a single Mo adatom on Cu(100) with Ir in a quarter of its top layer was studied in transition-state theory on RPBE with r2SCAN+rVV10's prefactor (remark: not checked against measurements; the adatom is metastable, as it's lower once it enters or rearranges the surface; functionals disagree on its spin; the added element's arrangement is assumed; the prefactor is assumed, and may be tenfold off), where its rate per path of the adatom exchange mechanism with a surface-layer atom at 25 °C equals 5.3e+08 s⁻¹, its rate per path of the adatom exchange mechanism with a surface-layer atom at 100 °C equals 3.9e+09 s⁻¹ and its rate per path of the adatom exchange mechanism with a surface-layer atom at 250 °C equals 3.9e+10 s⁻¹.

a single Mg adatom on the Pt(100) surface was studied in transition-state theory on RPBE with r2SCAN+rVV10's prefactor (remark: the same calculation in r2SCAN+rVV10 missed its lab check on barriers; the prefactor is assumed, and may be tenfold off), where its rate per path of the adatom exchange mechanism with a surface-layer atom at 25 °C equals 1.2 s⁻¹, its rate per path of the adatom exchange mechanism with a surface-layer atom at 100 °C equals 430 s⁻¹, its rate per path of the adatom exchange mechanism with a surface-layer atom at 250 °C equals 340000 s⁻¹ and its rate per path of the adatom exchange mechanism with a surface-layer atom at 400 °C equals 1.4e+07 s⁻¹.

a single Co adatom on the Ta(110) surface whose outermost layer is one-quarter Pd was studied in transition-state theory on RPBE with r2SCAN+rVV10's prefactor (remark: not checked against measurements; functionals disagree on its spin; the added element's arrangement is assumed; the prefactor is assumed, and may be tenfold off), where its rate per path of the adatom exchange mechanism with a surface-layer atom at 25 °C equals 0.034 s⁻¹, its rate per path of the adatom exchange mechanism with a surface-layer atom at 100 °C equals 23 s⁻¹, its rate per path of the adatom exchange mechanism with a surface-layer atom at 250 °C equals 37000 s⁻¹ and its rate per path of the adatom exchange mechanism with a surface-layer atom at 400 °C equals 2.2e+06 s⁻¹.

an adsorbed Mn monomer on Au(111) stretched biaxially by 3% was studied in transition-state theory on r2SCAN+rVV10 (remark: not checked against measurements; the prefactor is assumed, and may be tenfold off), where its rate per path of the adatom exchange mechanism with a surface-layer atom at 25 °C equals 2e+07 s⁻¹, its rate per path of the adatom exchange mechanism with a surface-layer atom at 100 °C equals 2.2e+08 s⁻¹, its rate per path of the adatom exchange mechanism with a surface-layer atom at 250 °C equals 3.4e+09 s⁻¹ and its rate per path of the adatom exchange mechanism with a surface-layer atom at 400 °C equals 1.5e+10 s⁻¹.

Within transition-state theory on PBEsol, a single W adatom on the Al(111) surface whose outermost layer is one-quarter Mg (remark: not checked against measurements; the adatom is metastable, as it's lower once it enters or rearranges the surface; functionals disagree on its spin; the added element's arrangement is assumed; the prefactor is assumed, and may be tenfold off) is found to have a rate per path of the adatom exchange mechanism with a surface-layer atom at 25 °C of 1.7e+09 s⁻¹, a rate per path of the adatom exchange mechanism with a surface-layer atom at 100 °C of 1.1e+10 s⁻¹, a rate per path of the adatom exchange mechanism with a surface-layer atom at 250 °C of 1e+11 s⁻¹ and a rate per path of the adatom exchange mechanism with a surface-layer atom at 400 °C of 3.7e+11 s⁻¹.

Within transition-state theory on r2SCAN+rVV10 with PBEsol's prefactor, a single Ge adatom on Mo(100) (remark: this method missed its lab check on barriers; the slab's magnetism may be an artefact; the prefactor is assumed, and may be tenfold off) is found to have a rate per path of the adatom exchange mechanism with a surface-layer atom at 25 °C of 4.2e-21 s⁻¹, a rate per path of the adatom exchange mechanism with a surface-layer atom at 100 °C of 1.9e-14 s⁻¹, a rate per path of the adatom exchange mechanism with a surface-layer atom at 250 °C of 7.3e-07 s⁻¹ and a rate per path of the adatom exchange mechanism with a surface-layer atom at 400 °C of 0.012 s⁻¹.